{"compound": "LiTaO3", "space_group": "R3c", "system": "LiNbO3-type structure, in tension along [10-1-1], other stresses relaxed", "method": "r²SCAN", "volume change (at 1% tensile strain) [%]": 0.5, "volume change (at 2.5% tensile strain) [%]": 1.3, "volume change (at 5% tensile strain) [%]": 2.7, "volume change (at 6.2% tensile strain) [%]": 3.5, "volume change (at 7.5% tensile strain) [%]": 4.3, "volume change (at 8.8% tensile strain) [%]": 5.2}